Calculated properties

monoclinic Sn2Cd2SSe3 [Pm] by DFT (LDA) -> near-Fermi-level density of states (DOS, window half-width ≈ 0.4 eV) 0.147 states/eV per atom
Fe3Co2Al [P4/mmm], (110) surface, 5.9 Å film by DFT-r2SCAN -> near-Fermi-level density of states (DOS, window half-width ≈ 0.2 eV) 0.723 states/eV per atom, spin polarization around the Fermi energy -41.19 %, largest on-site spin moment 3.115 μ_B
rhombohedral InBP2 [R3m], (11-20) surface, 7.4 Å thick film by DFT-PBE -> surface energy σ 0.10 J m⁻²
RhBi, thin (10-10)-oriented layer, ≈7 Å thick, Bi → Sn substitution at the outermost Bi sites by RPBE (remark: doubtful) -> near-Fermi-level density of states (DOS, window half-width ≈ 0.2 eV) 0.730 states/eV per atom
Sb2SeTe2, 2D slab by DFT-PBE (remark: doubtful) -> ionization potential 5.00 eV
rhombohedral Sc4Al3GaO12 [R3] by DFT-PBEsol (remark: doubtful) -> hole conductivity effective mass (directional harmonic mean) 1.892 m_0
stishovite (SiO2) [P42/mnm], (001) surface, 6.7 Å film by RPBE (remark: doubtful: it includes the strain energy of another functional's geometry) -> surface energy σ 2.58 J m⁻² [measured: SiO2 (amorphous): mean surface energy 0.259 J/m² (296 K, surface enthalpy, dried precipitated silica gel, heat of solution calorimetry)]
monoclinic Sc2Ga3AlN6 [Cm] by DFT-r2SCAN -> calculated band gap 2.85 eV